Calculated properties

| Formula | Space group | System | Functional | Result |
|---|---|---|---|---|
| AlCaSi | I4₁md, No. 109 | substitutional germanium on the silicon site, site fraction 1/10 | SevenNet-0 (machine-learned potential) | substitution energy -0.2 eV |
| Y5SnSe4 | I4/m | (100) surface, 18.3 Å film | LDA | work function 3.3 eV |